Simulation summary

Within r²SCAN-D4//ωB97X-D3(BJ), dissociative electron ionisation of isolated Mg(NH2) (products: Mg⁺, NH2, 2 e⁻) (remark: not checked against measurements) is found to have a thermochemical threshold at 0 K of 9.43 eV.